DFT results

r2SCAN predicts that RbMgRhH6 in F-43m, No. 216 has an average volume per atom of 11.5 Å³ per atom. PET-MAD-S 1.6 (machine-learned potential) predicts that Lu3GaC2F4 in Cm, No. 8 has an average volume per atom of 14.4 Å³ per atom. vdW-DF-cx predicts that ScNi3B2 in P6/mmm, No. 191 has an average volume per atom of 10.3 Å³ per atom. HSE06+D3(BJ) gives 1T-vanadium disulfide in P-3m1, No. 164 an average volume per atom of 16.5 Å³ per atom. r2SCAN gives FrScTe2 in P63/mmc, No. 194 an average volume per atom of 37.1 Å³ per atom. PET-OMat-S (machine-learned potential) gives ordered Hf0.5Zr0.5Ti4Mn in P-1, No. 2 an average volume per atom of 16.8 Å³ per atom. HSE06 predicts that InGa2Al3Sb6 in P3m1 (at 1 GPa) has an average volume per atom of 29.6 Å³ per atom. PBEsol gives WIn2SbO8 in Cmmm, No. 65 an average volume per atom of 12.4 Å³ per atom. vdW-DF3-opt2 predicts that NbW2Pt3 in P4/mmm, No. 123 has an average volume per atom of 15.6 Å³ per atom. SevenNet-l3i5 (machine-learned potential) gives Ca2Cu3Sn in R-3m an average volume per atom of 19.6 Å³ per atom. PET-OMAD-S (machine-learned potential) gives HfSi2GeO8 in Cmmm, No. 65 an average volume per atom of 9.4 Å³ per atom. LDA gives GaAl2N2P in P21, No. 4 an average volume per atom of 13.0 Å³ per atom. MS-PBEl gives HfTiMnRh in P4mm, No. 99 an average volume per atom of 15.0 Å³ per atom. r2SCAN predicts that TaPbP in P4/nmm, No. 129 has an average volume per atom of 20.3 Å³ per atom. r2SCAN predicts that Y2CrN3 in C2/m, No. 12 has an average volume per atom of 13.0 Å³ per atom. r2SCAN predicts that ordered BeS0.5Se0.5 in P-4m2, No. 115 has an average volume per atom of 15.8 Å³ per atom.